Formula  Symmetry  Case  Method  Remark  Work function Φ [eV]
(110) ScZr4N5 surface  I4/m  d_slab = 20.3 Å  LDA  -  2.7
(110) La2InGa surface  Fm-3m  d_slab = 8.1 Å  HSE12  -  3.5
(110) Sc2ZrPd3 surface  P4/mmm  d_slab = 6.8 Å  r²SCAN  -  3.6
BaPt2Ga2  P4/nmm  (100) surface, 8.9 Å film  LDA  -  3.3
TiTa2Ge6  -  (001)-oriented slab, ~14 Å slab cut parallel to {0001} of the hexagonal parent structure, with Nb occupying the outermost Ta sites  r²SCAN  -  4.2
(010) Rh2AgZn3 surface  Cmmm  d_slab = 12.7 Å  GGA-PBEsol  -  4.9
(110) BaCu4P2 surface  C2/m  d_slab = 11.4 Å  optB86b-vdW  -  4.5
(110) Y4RuCu3 surface  P4/mmm  d_slab = 12.0 Å  HSE06  -  3.3
VPtSe3Te  -  I_Se center (site 3 of 3) in a sheet, 16.7% I-doped  PBEsol+SOC  -  4.8
(010) Au3In2Bi surface  Cmcm  d_slab = 7.7 Å  r²SCAN  -  4.1
MnAu3  -  (100)-oriented slab, thickness ≈ 8 Å, Pd substituted for the outermost Au  HSE06  -  4.5
(110) LaRhGe surface  I41md  d_slab = 6.1 Å  r2SCAN+SOC  -  2.4
LaCoPO  -  (100)-oriented slab, thickness ≈ 10 Å, Lu substituted for the outermost La  GGA-PBEsol  -  4.3
(010) WMo surface  Amm2  d_slab = 8.9 Å  v2-sregTM  -  4.8
Ga2TeS  -  Ge substituting for Ga (next to 1 Ga, 1 S and 2 Te) in a sheet, 1 in 16  GGA-PBEsol  doubtful  4.0
Sr2RhCuO6  -  (100)-oriented slab, thickness ≈ 10 Å, N substituted for the outermost O  GGA-PBEsol  -  5.0
SrAu2AgGe  -  (010)-oriented slab, approximately 9 Å in thickness, {100}-oriented in the parent tetragonal frame, lead in place of the outermost germanium  optB86b-vdW  -  3.7
(110) Sc2IrAl surface  P4/mmm  d_slab = 11.6 Å  r²SCAN  -  4.1
(010) Ta2Co3Cu3 surface  Cm  d_slab = 5.4 Å  HISS  -  4.3
PtNi2Cu3  Cm  (010) surface, 7.8 Å film  HSE06  doubtful  4.3
(100) Ni4Au2Sn7 surface  C2/m  d_slab = 6.6 Å  r²SCAN  -  4.6
(10-10) Pt5Al surface  P-62m  d_slab = 8.3 Å  r2SCAN+SOC  -  5.3
(100) HfTaC2 surface  P4/nmm  d_slab = 8.0 Å  r²SCAN  -  3.7
(11-20) KRhTe2 surface  R3m  d_slab = 4.1 Å  r²SCAN  doubtful  3.6